DFT results

| crystal | space group | case | method | remark | principal value of A(⁶⁹Ga) closest to zero [MHz] | intermediate-magnitude principal value of the ⁶⁹Ga hyperfine tensor [MHz] | largest-magnitude principal value of the ⁶⁹Ga hyperfine tensor [MHz] |
|---|---|---|---|---|---|---|---|
| wurtzite GaN | - | fluorine-on-nitrogen substitution complexed with an indium-on-gallium substitution (FN–InGa), charge +1, spin 1/2, about Cs symmetry, nucleus: Ga with 4 N at 1.93 to 1.97 Å, 5.52 Å from the atom with the most spin, mean of 2 alike | HSE06 | this charge is never the stable one; the isotropic part lacks core polarization | 19.6 | 19.8 | 23.1 |
| β-Ga2O3 | C2/m, #12 | titanium-on-gallium substitution complexed with a zinc-on-gallium substitution (TiGa–ZnGa), charge +1, spin 1/2, on the Ga site with 4 O at a mean 1.84 Å and the Ga site with 6 O at a mean 2.00 Å, about C1 symmetry, nucleus: Ga with 6 O at 1.93 to 2.07 Å, 2.04 Å from the atom with the most spin | HSE06 | the isotropic part lacks core polarization | -46.8 | -47.0 | -47.4 |